Computed values

| compound | method | remark | result |
|---|---|---|---|
| O diffusion along the Σ9 (111)/(-1-15)[1-10] asymmetric tilt grain boundary in fcc Cu | RPBE | the same calculation in r2SCAN missed its lab check | activation energy including any defect formation (along [1-10]) 0.20 eV; activation energy including any defect formation (along [11-2]) 1.28 eV; activation energy in the easiest direction minus the bulk's -0.27 eV; activation energy in the easiest direction minus the bulk's, plus the segregation energy -0.99 eV |
| Cl grain-boundary diffusion in fcc Rh along the Σ5 (310)[001] symmetric tilt boundary | DFT (r2SCAN) | this method missed its lab check; may depend on the cell's width | activation energy including any defect formation (along [001]) 1.33 eV; activation energy in the easiest direction minus the bulk's -1.40 eV; activation energy in the easiest direction minus the bulk's, plus the segregation energy -3.00 eV |
| Ga diffusion along the Σ11 (113)[1-10] symmetric tilt grain boundary in fcc Ir | DFT (PBEsol) | the same calculation in r2SCAN missed its lab check | activation energy including any defect formation (along [1-10]) 2.85 eV; activation energy including any defect formation (along [33-2]) 4.03 eV; activation energy in the easiest direction minus the bulk's -1.44 eV; activation energy in the easiest direction minus the bulk's, plus the segregation energy -1.80 eV |
| diffusion of W along the Σ3 (112) symmetric tilt grain boundary with a [1$\bar{1}$0] tilt axis in bcc Mo | DFT (PBEsol) | the same calculation in r2SCAN missed its lab check | activation energy including any defect formation (along [1-10]) 4.15 eV; activation energy including any defect formation (along [11-1]) 3.92 eV; activation energy in the easiest direction minus the bulk's -0.55 eV; activation energy in the easiest direction minus the bulk's, plus the segregation energy -0.55 eV |